{"compound": "the reactant complex of the gas-phase reaction WCl5 + Si(OH)(OSiH3)3 → W(OH)Cl4 + SiCl(OSiH3)3", "system": "doublet; second reactant: a molecular model of a lone silanol; surface modeled: silica", "method": "PBE0-D3(BJ)//ωB97X-D3(BJ)", "remark": "not checked against measurements; strong spin-orbit coupling is left out", "enthalpy minus the summed enthalpies of the isolated reactants, all at 298 K [kJ/mol]": -83.8}
{"compound": "product complex of the gas-phase reaction Si(CH3)3(OCH3) + Si(OH)(OSiH3)3 → Si(CH3)3(OSi(OSiH3)3) + CH3OH", "system": "singlet; second reactant: a molecular model of a lone silanol; surface modeled: silica", "method": "PW6B95-D3(BJ)//ωB97X-D3(BJ)", "remark": "not checked against measurements", "enthalpy minus the summed enthalpies of the isolated reactants, all at 298 K [kJ/mol]": -60.1}
{"compound": "the reactant complex of the gas-phase ligand exchange NbF5 + Al(CH3)2Cl → NbClF4 + Al(CH3)2F", "system": "singlet", "method": "r2SCAN-D4//ωB97X-D3(BJ)", "remark": "not checked against measurements", "enthalpy minus the summed enthalpies of the isolated reactants, all at 298 K [kJ/mol]": -92.8}
{"compound": "the product complex of the gas-phase silylation HfF4 + SiH2Cl2 → Hf(SiHCl2)F3 + HF", "system": "singlet", "method": "PW6B95-D3(BJ)//ωB97X-D3(BJ)", "remark": "not checked against measurements", "enthalpy minus the summed enthalpies of the isolated reactants, all at 298 K [kJ/mol]": 153.3}
{"compound": "prereaction complex for the ligand exchange NiCl2(g) + Si2H6(g) → NiHCl(g) + SiH3SiH2Cl(g)", "system": "in the S = 1 spin state", "method": "PW6B95-D3(BJ)//ωB97X-D3(BJ)", "remark": "not checked against measurements", "enthalpy minus the summed enthalpies of the isolated reactants, all at 298 K [kJ/mol]": -39.7}
{"compound": "reactant complex of the gas-phase abstraction Ru(CH2CHCHCH2)(PhEt) + OH → Ru(cyclo[C(CHCH3)CHCHCHCHCH])(CH2CHCHCH2) + H2O", "system": "doublet; PhEt: ethylbenzene", "method": "PBE0-D3(BJ)//ωB97X-D3(BJ) (ωB97X-V for some structures)", "remark": "not checked against measurements", "enthalpy minus the summed enthalpies of the isolated reactants, all at 298 K [kJ/mol]": -137.4}
{"compound": "prereaction complex for the insertion Ta(CH3)3Cl2(g) + SiH2(g) → Ta(SiH2Cl)(CH3)3Cl(g)", "system": "calculated as a singlet", "method": "r2SCAN-D4//ωB97X-D3(BJ)", "remark": "not checked against measurements", "enthalpy minus the summed enthalpies of the isolated reactants, all at 298 K [kJ/mol]": -80.4}
{"compound": "an intermediate of the gas-phase protolysis MoO2I2 + N2H4 → MoO2(NH2NH)I + HI", "system": "singlet, whose only reacting bonds are the old H-N and the new Mo-N", "method": "r2SCAN-D4//ωB97X-D3(BJ)", "remark": "not checked against measurements", "enthalpy minus the summed enthalpies of the isolated reactants, all at 298 K [kJ/mol]": -13.2}
{"compound": "reactant complex of the gas-phase abstraction Ni(dmap)2 + H → Ni(CH3N(CH2)CH2CH(CH3)O)(dmap) + H2", "system": "doublet; dmap: 1-dimethylamino-2-propoxide", "method": "PW6B95-D3(BJ)//ωB97X-D3(BJ)", "remark": "not checked against measurements", "enthalpy minus the summed enthalpies of the isolated reactants, all at 298 K [kJ/mol]": -79.5}
{"compound": "product complex of the gas-phase silylation Rh(EtCp)(CO)2 + SiH4 → Rh(SiH3)(CO)2 + EtCpH", "system": "singlet; EtCpH: 1-ethylcyclopentadiene", "method": "PW6B95-D3(BJ)//ωB97X-D3(BJ)", "remark": "not checked against measurements", "enthalpy minus the summed enthalpies of the isolated reactants, all at 298 K [kJ/mol]": 28.6}
{"compound": "the product complex of the gas-phase ligand exchange Hf(CH3O)4 + Al(CH3)3 → Hf(CH3O)3(CH3) + Al(CH3O)(CH3)2", "system": "singlet", "method": "PBE0-D3(BJ)//ωB97X-D3(BJ)", "remark": "not checked against measurements", "enthalpy minus the summed enthalpies of the isolated reactants, all at 298 K [kJ/mol]": -171.4}
{"compound": "the product complex of the gas-phase ligand exchange MoO2Cl2 + Zn(C2H5)2 → MoO2(C2H5)Cl + Zn(C2H5)Cl", "system": "singlet", "method": "ωB97M-V//ωB97X-D3(BJ)", "remark": "not checked against measurements", "enthalpy minus the summed enthalpies of the isolated reactants, all at 298 K [kJ/mol]": -103.2}
{"compound": "an intermediate of the gas-phase ligand exchange Ni(CH2CHCH2)Cp + AlI3 → NiCpI + Al(CH2CHCH2)I2", "system": "singlet, with both the old and the new bonds", "method": "PBE0-D3(BJ)//ωB97X-D3(BJ)", "remark": "not checked against measurements", "enthalpy minus the summed enthalpies of the isolated reactants, all at 298 K [kJ/mol]": -95.0}
{"compound": "reactant complex of the gas-phase ligand exchange Al(CH3CH(CH3)O)(CH3)2 + SiH3N(CH3)2 → Al(CH3CH(CH3)O)(N(CH3)2)(CH3) + SiH3CH3", "system": "calculated as a singlet", "method": "PBE0-D3(BJ)//ωB97X-D3(BJ)", "remark": "not checked against measurements", "enthalpy minus the summed enthalpies of the isolated reactants, all at 298 K [kJ/mol]": -108.2}
{"compound": "pre-reaction complex of the gas-phase reaction HfCl4 + SiH(NH2)3 → HfHCl3 + SiCl(NH2)3", "system": "singlet; second reactant: a molecular model of a hydride on nitride; surface modeled: silicon nitride", "method": "r2SCAN-D4//ωB97X-D3(BJ)", "remark": "not checked against measurements", "enthalpy minus the summed enthalpies of the isolated reactants, all at 298 K [kJ/mol]": -139.5}
{"compound": "an intermediate of the gas-phase ligand exchange AlCl3 + Al(CH3)3 → Al(CH3)Cl2 + Al(CH3)2Cl", "system": "singlet, with both the old and the new bonds", "method": "PW6B95-D3(BJ)//ωB97X-D3(BJ)", "remark": "not checked against measurements", "enthalpy minus the summed enthalpies of the isolated reactants, all at 298 K [kJ/mol]": -129.4}
{"compound": "product complex of the gas-phase ligand exchange Co(acac)2 + AlH3 → CoH(acac) + AlH2(acac)", "system": "quartet; acac: acetylacetonate", "method": "PBE0-D3(BJ)//ωB97X-D3(BJ)", "remark": "not checked against measurements", "enthalpy minus the summed enthalpies of the isolated reactants, all at 298 K [kJ/mol]": -151.9}
{"compound": "reactant complex of the gas-phase abstraction Ir(MeCp)(cod) + OH → Ir(cyclo[C(CH2)CHCHCHCH])(cod) + H2O", "system": "doublet; cod: 1,5-cyclooctadiene", "method": "PW6B95-D3(BJ)//ωB97X-D3(BJ)", "remark": "not checked against measurements", "enthalpy minus the summed enthalpies of the isolated reactants, all at 298 K [kJ/mol]": -62.7}
{"compound": "product complex for the gas-phase ligand-exchange reaction ScCl3 + AlI3 → ScCl2I + AlClI2", "system": "calculated as a singlet", "method": "PW6B95-D3(BJ)//ωB97X-D3(BJ)", "remark": "not checked against measurements", "enthalpy minus the summed enthalpies of the isolated reactants, all at 298 K [kJ/mol]": -156.8}
{"compound": "reactant complex of the gas-phase abstraction Ni(tmeda)Cl2 + CH3 → Ni(CH3N(CH3)CH2CHN(CH3)CH3)Cl2 + CH4", "system": "doublet; tmeda: tetramethylethylenediamine", "method": "PW6B95-D3(BJ)//ωB97X-D3(BJ)", "remark": "not checked against measurements; spin-contaminated", "enthalpy minus the summed enthalpies of the isolated reactants, all at 298 K [kJ/mol]": 9.3}
{"compound": "pre-reaction complex of the gas-phase reaction MoO2Br2 + Si(NH2)(OSiH3)3 → MoO2(NH2)Br + SiBr(OSiH3)3", "system": "singlet; second reactant: a molecular model of an amino group on oxide; surface modeled: silicon oxynitride", "method": "PW6B95-D3(BJ)//ωB97X-D3(BJ)", "remark": "not checked against measurements", "enthalpy minus the summed enthalpies of the isolated reactants, all at 298 K [kJ/mol]": -88.9}
{"compound": "prereaction complex for the ligand exchange IrF6(g) + Al(CH3)3(g) → Ir(CH3)F5(g) + Al(CH3)2F(g)", "system": "multiplicity = 4", "method": "r2SCAN-D4//ωB97X-D3(BJ)", "remark": "not checked against measurements; strong spin-orbit coupling is left out", "enthalpy minus the summed enthalpies of the isolated reactants, all at 298 K [kJ/mol]": -158.4}
{"compound": "intermediate in the gas-phase ligand metathesis MoO2F2 + AlH3 → MoH(O)2F + AlH2F", "system": "singlet, whose only reacting bonds are the old Mo-F and the new Mo-H, off the path", "method": "ωB97M-V//ωB97X-D3(BJ)", "remark": "not checked against measurements", "enthalpy minus the summed enthalpies of the isolated reactants, all at 298 K [kJ/mol]": -111.5}
{"compound": "initial adduct of MoCl5 with Si(NH2)4 in their gas-phase reaction to form Mo(NHSi(NH2)3)Cl4 and HCl", "system": "doublet; second reactant: a molecular model of an amino group; surface modeled: silicon nitride", "method": "r2SCAN-D4//ωB97X-D3(BJ)", "remark": "not checked against measurements", "enthalpy minus the summed enthalpies of the isolated reactants, all at 298 K [kJ/mol]": -108.7}
{"compound": "prereaction complex for the ligand exchange MoOF4(g) + AlH(CH3)2(g) → MoH(O)F3(g) + Al(CH3)2F(g)", "system": "calculated as a singlet", "method": "PBE0-D3(BJ)//ωB97X-D3(BJ) (ωB97X-V for some structures)", "remark": "not checked against measurements", "enthalpy minus the summed enthalpies of the isolated reactants, all at 298 K [kJ/mol]": -59.9}
{"compound": "initial adduct of WCl5 with Si(OCH3)(OSiH3)3 in their gas-phase reaction to form W(OSi(OSiH3)3)Cl4 and CH3Cl", "system": "doublet; second reactant: a molecular model of a methoxy group; surface modeled: silica", "method": "PW6B95-D3(BJ)//ωB97X-D3(BJ)", "remark": "not checked against measurements; strong spin-orbit coupling is left out", "enthalpy minus the summed enthalpies of the isolated reactants, all at 298 K [kJ/mol]": -84.8}
{"compound": "product complex for the gas-phase ligand-exchange reaction MoO2F2 + Al(CH3)2Cl → MoO2ClF + Al(CH3)2F", "system": "calculated as a singlet", "method": "PBE0-D3(BJ)//ωB97X-D3(BJ)", "remark": "not checked against measurements", "enthalpy minus the summed enthalpies of the isolated reactants, all at 298 K [kJ/mol]": -111.8}
{"compound": "product complex for the gas-phase ligand-exchange reaction NbCl5 + AlH3 → NbHCl4 + AlH2Cl", "system": "calculated as a singlet", "method": "r2SCAN-D4//ωB97X-D3(BJ)", "remark": "not checked against measurements", "enthalpy minus the summed enthalpies of the isolated reactants, all at 298 K [kJ/mol]": -161.9}
{"compound": "intermediate of the gas-phase reaction Ru(cyclo[CHCHCHCHN])(EtCp) + Si(NH2)4 → Ru(EtCp)(NH2) + Si(NH2)3(cyclo[NCHCHCHCH])", "system": "singlet, whose only reacting bonds are the old Si-N and the new Ru-N; second reactant: a molecular model of an amino group; surface modeled: silicon nitride", "method": "PW6B95-D3(BJ)//ωB97X-D3(BJ)", "remark": "not checked against measurements", "enthalpy minus the summed enthalpies of the isolated reactants, all at 298 K [kJ/mol]": 74.7}
{"compound": "product complex for the gas-phase ligand-exchange reaction MoCl5 + AlI3 → MoCl4I + AlClI2", "system": "2S+1 = 2", "method": "r2SCAN-D4//ωB97X-D3(BJ)", "remark": "not checked against measurements", "enthalpy minus the summed enthalpies of the isolated reactants, all at 298 K [kJ/mol]": -111.4}
{"compound": "reactant complex of the gas-phase reaction MoH2Cp2 + Si(NH2)3 → MoHCp2 + SiH(NH2)3", "system": "doublet; second reactant: a molecular model of a K centre, which is a threefold Si with an unpaired electron; surface modeled: silicon nitride", "method": "r2SCAN-D4//ωB97X-D3(BJ)", "remark": "not checked against measurements", "enthalpy minus the summed enthalpies of the isolated reactants, all at 298 K [kJ/mol]": -98.7}
{"compound": "reactant complex of the gas-phase protolysis MoO2Br2 + CH3CH(CH3)OH → MoO2(CH3CH(CH3)O)Br + HBr", "system": "calculated as a singlet", "method": "r2SCAN-D4//ωB97X-D3(BJ)", "remark": "not checked against measurements", "enthalpy minus the summed enthalpies of the isolated reactants, all at 298 K [kJ/mol]": -46.4}